DFT results

Formula & Symmetry & Method & Result \\
\hline
CaScGa$_{2}$Al$_{2}$ & P-3m1, no. 164 & r2SCAN meta-GGA & R(450 nm) 53 %; R(550 nm) 51 %; R(633 nm) 56 %; R(650 nm) 57 % \\
CaMg$_{8}$Zn$_{4}$ & I4/mmm, no. 139 & r2SCAN meta-GGA & Bader partial charge averaged over Ca sites 1.28 e; Bader partial charge averaged over Mg sites 1.15 e; Bader partial charge averaged over Zn sites -2.48 e \\
Na3Sr2TaS6 & C2/m & r2SCAN shifted to the HSE06 gap & static index of refraction (electronic only) 2.32; high-frequency relative permittivity 5.41; optical constant n at 589 nm 2.57; Δn (long-wavelength limit) 0.061; optical birefringence at 589 nm 0.090; energy at which direct absorption first reaches 1 per micrometre 2.77 eV \\
Zr$_{2}$Ni$_{2}$In & P4$_{2}$/mnm, no. 136 & r2SCAN meta-GGA & calculated energy band gap 0.0 eV \\
NaPb & I41/acd & r2SCAN meta-GGA & effective mass of conduction electrons within the a–b plane 0.25 m_0; effective electron mass in the c direction 0.29 m_0 \\
Hf$_{2}$Ir$_{3}$Al & P6$_{3}$/mmc, no. 194 & r2SCAN meta-GGA & unsigned quadrupole coupling constant (QCC) of Al 10.1 MHz; highest pure quadrupole resonance frequency of aluminum 3.04 MHz \\
Cu6GeWS8 & P63mc & r2SCAN meta-GGA & bandgap pressure coefficient α$_{P}$ 37.4 meV/GPa; calculated derivative of the band gap with respect to ln V -2.48 eV; incompressibility K 66.3 GPa \\
K$_{2}$InPuBr$_{6}$ & P2$_{1}$/c, no. 14 & r2SCAN+U & V$_{zz}$(K) 0.91 ×10²¹ V/m²; EFG asymmetry parameter η at the K site 0.80; unsigned quadrupole coupling constant (QCC) of K 1.33 MHz; highest pure quadrupole resonance frequency of potassium 0.731 MHz; V$_{zz}$(In) -1.40 ×10²¹ V/m²; EFG asymmetry parameter η at the In site 0.36 \\
MgAg$_{4}$Al$_{2}$ & R-3m, no. 166 & r2SCAN meta-GGA & average volume per atom 18 Å^3/atom \\
KBr$_{2}$F$_{11}$ & I4/mcm, no. 140 & r2SCAN meta-GGA & energy separation between the two highest valence bands 0.00 eV \\
C$_{10}$H$_{12}$N$_{2}$O$_{8}$S$_{2}$ & P-1, no. 2 & r2SCAN with spin–orbit coupling & energy separation of the spin-split valence bands 0.00 meV; valence-band linear Rashba/Dresselhaus spin-splitting coefficient 0.00 eV Å; conduction band spin-splitting energy 0.00 meV; SOC-induced spin-splitting parameter α (conduction band) 0.00 eV Å \\
Cs$_{3}$In$_{2}$Br$_{9}$ & P6$_{3}$/mmc, no. 194 & r2SCAN+rVV10 shifted to the HSE06 gap & static index of refraction (electronic only) 1.85; high-frequency relative permittivity 3.44; optical constant n at 589 nm 1.90; Δn (long-wavelength limit) 0.003; optical birefringence at 589 nm 0.005; Abbe number 25 \\